Calculations on WNbGeSi$_3$ (space group Cm) with DFT-r2SCAN yield an electron-phonon coupling strength λ of 0.246 and an average distance an electron travels between collisions at 300 K of 12.23 nm.
Calculations on C54 titanium disilicide (under biaxial strain of +1.6% in the (100) plane) with DFT-r2SCAN yield an electron-phonon coupling strength λ of 0.325 and an average distance an electron travels between collisions at 300 K of 10.55 nm.
With DFT-r2SCAN, we obtain for Y$_2$InSi (space group Amm2) an electron-phonon coupling strength λ of 0.331 and an average distance an electron travels between collisions at 300 K of 5.589 nm.
With DFT-r2SCAN, we obtain for LaPd$_2$Al (space group Pmmn) an electron-phonon coupling strength λ of 0.339 and an average distance an electron travels between collisions at 300 K of 7.388 nm.
Calculations on MgYAg$_2$ (space group Fm$\bar{3}$m) with DFT-r2SCAN yield an electron-phonon coupling strength λ of 0.570 and an average distance an electron travels between collisions at 300 K of 4.847 nm.
With DFT-PBEsol, we obtain for BaSrTiNbO$_6$ (space group F$\bar{4}$3m) (using the BaSrZrNbO$_6$ cell parameters) an electron-phonon coupling strength λ of 0.262 and an average distance an electron travels between collisions at 300 K of 7.582 nm.
With DFT-r2SCAN, we obtain for HfNbC$_2$ (space group R$\bar{3}$m) (under biaxial strain of +1% in the (11$\bar{2}$0) plane) an electron-phonon coupling strength λ of 0.686 and an average distance an electron travels between collisions at 300 K of 4.489 nm.
Calculations on IrNiCu$_2$ (space group Pmm2) with DFT-r2SCAN yield an electron-phonon coupling strength λ of 0.387 and an average distance an electron travels between collisions at 300 K of 4.993 nm.